beta-silicon nitride in #176, defect pair of a C substitutional on Si and a Mg substitutional on Si, charge -1, spin 1/2, about C1 symmetry, nucleus: Mg with 4 N at 1.94 to 2.02 Å, part of the defect, 3.24 Å from the atom with the most spin | PBEsol on HSE06 geometries (remark: the isotropic part lacks core polarization) | ²⁵Mg isotropic hyperfine coupling constant 1.28 MHz | b(²⁵Mg) = (A∥ − a)/2 -0.11 MHz